First-principles data

InGaZnO4 in a low-density amorphous state at 5.24 g/cm³, O atom (bonded to 1 Ga and 3 Zn; to 1 Ga and 2 Zn without the defect; 3.20 Å from the defect) at an O vacancy holding two H (charge 0; as two H on metals; the missing O was bonded to 2 Ga and 2 Zn; nearest metals Ga at 1.8 Å, Zn at 2.1 Å, Ga at 2.7 Å, Zn at 2.7 Å and Zn at 3.6 Å) / r2SCAN (remark: such values missed their lab check; a learned potential made the glass; includes a lasting rearrangement of the glass) / quadrupole coupling C_Q of ¹⁷O -2.70 MHz / field-gradient asymmetry η 0.43